| formula | space group | system | theory | calculated optical absorption edge minus bandgap (with SOC) [eV] | index of refraction at λ = 589 nm with spin–orbit interaction | birefringence at 589 nm with SOC |
|---|---|---|---|---|---|---|
| Cs₂Mg₂Te₃ | C2/m, #12 | gap: HSE06, wavelength: 589, thickness: 500 | an independent-particle absorption spectrum with spin-orbit coupling (r²SCAN, with HSE06's shift) | 0.47 | 2.29 | 0.028 |